First-principles data

compound  symmetry  method  result
FeTa3(PO4)6  R3  r2SCAN+U  average Bader volume of Fe 7.3 Å³; average Bader volume of Ta 8.9 Å³; average Bader volume of P 2.8 Å³; average Bader volume of O 16.3 Å³
VOF2  P1  r2SCAN+U  average Bader volume of V 7.1 Å³; average Bader volume of O 15.0 Å³; average Bader volume of F 13.8 Å³
orthorhombic YCo2SiC  Cmcm, No. 63  r²SCAN  average Bader volume of Y 13.1 Å³; average Bader volume of Co 12.4 Å³; average Bader volume of Si 14.3 Å³; average Bader volume of C 12.0 Å³
orthorhombic CaMnGa4  Pmma, No. 51  r²SCAN  average Bader volume of Ca 14.0 Å³; average Bader volume of Mn 14.5 Å³; average Bader volume of Ga 20.1 Å³
monoclinic Ba4RhSn  C2/c, No. 15  r²SCAN  average Bader volume of Ba 36.6 Å³; average Bader volume of Rh 34.2 Å³; average Bader volume of Sn 61.3 Å³
RhIrPd  Pmmn  r²SCAN  average Bader volume of Rh 13.7 Å³; average Bader volume of Ir 14.7 Å³; average Bader volume of Pd 14.4 Å³
trigonal SrAgAu2Al2  P-3m1, No. 164  r²SCAN  average Bader volume of Sr 20.1 Å³; average Bader volume of Ag 18.8 Å³; average Bader volume of Au 33.7 Å³; average Bader volume of Al 10.4 Å³
MgZnGa2  Pnma  r²SCAN  average Bader volume of Mg 6.8 Å³; average Bader volume of Zn 18.3 Å³; average Bader volume of Ga 21.9 Å³